Calculated properties

## B migration along the Si⁰–Si²⁺–O path at a rough Si(001)/SiO₂ interface (entry 55, Si–Si bond length 2.44 Å, Si–O–Si bond angle 160°)
PET-MAD (a learned potential) results
formation energy (reference: atom in c-Si): 2.13 eV
energy after the jump minus energy before: 0.0475 eV

## Si²⁺–O–Si⁴⁺ migration pathway for Li across bridge #3 (126° angle at O) at the model A Si(001)–SiO₂ interface
PET-MAD (a learned potential) results
formation energy (reference: atom in c-Si): -0.942 eV
energy barrier for the hop: 0.0436 eV